Compound & Space group & Method & Remark & B/G ratio & Longitudinal wave velocity [km s⁻¹] & Transverse sound velocity [km s⁻¹] & Average elastic wave velocity v$_m$ [km s⁻¹] & Debye temperature (Θ$_D$) [K] & Minimum lattice thermal conductivity [W m-1 K-1] \\
\hline
Ir$_4$GaAl$_3$ intermetallic & No. 123 & r²SCAN & metallic, and in good metals electrons carry most of the heat & 2.35 & 5.28 & 2.75 & 3.08 & 385 & 1.1 \\